{"formula": "Sr2BiSbO2Te3", "sg": "Cm", "xc": "hybrid DFT (HSE06)", "nearest-neighbor distance averaged over Bi atoms [Å]": 2.118, "nearest-neighbor distance averaged over Sb atoms [Å]": 1.977}